DFT results

According to HSE06 ΔSCF on r²SCAN+rVV10 geometries, a surface In atom (bonded to 5 O, and to O of the adsorbate; 0.9 Å below the adsorbate-free surface's top heavy atom; one of 2 alike) beside reacted HCOOH (split into CHO2 (on In) and H (on O)) on C-type (bixbyite) In<sub>2</sub>O<sub>3</sub>(111) without adsorbates (coverage = 0.56/nm2) (remark: other products may be lower) has an In 3d5/2 CLS relative to the substrate component of 0.20 eV.